Calculated properties

Calculations on HfFeNi6 (P4/mmm) (-1% uniaxial strain along [001]) with PBEsol yield a volume of 11.5 Å³/atom.
Calculations on CrPtF6 (P-1) (spins alternating (001) planes) with r²SCAN (remark: doubtful: the run may have ended in a false, metastable or unconverged electronic or spin state) yield a largest spin moment on one atom of 2.761 μB.
Calculations on TiSe5 (Cmcm) (+2.4% biaxial strain in the (010) plane) with r²SCAN+D3(BJ) (remark: doubtful) yield an extinction coefficient at 589 nm of 2.429.
Calculations on Au₃Pd₄ (I4/mmm, #139) with PBEsol yield a density of states within about 0.2 eV of the Fermi level of 1.012 states/eV per atom.
With r²SCAN, we obtain for MgAg₂ZrSe₄ (I4̄, #82) (+2.4% biaxial strain in the (001) plane) a hole mass (harmonic mean over directions) of 1.098 m_e, an energy relative to the unstrained cell of 3.029 meV/atom and a mean in-plane stress, positive in tension of 0.733 GPa.
With PBEsol, we obtain for Cd₅Be₂Se₂Te₅ (R3m, #160) an electron effective mass of 0.10 m_e.
With PBEsol, we obtain for SrRuTeO₆ (P312, #149) (-0.75% biaxial strain in the (0001) plane) a volume of 14.0 Å³/atom.
With PBEsol, we obtain for V2Co4PtGeSi4 (I4mm) (at 5 GPa) a magnetic moment of 0.00 μB/atom.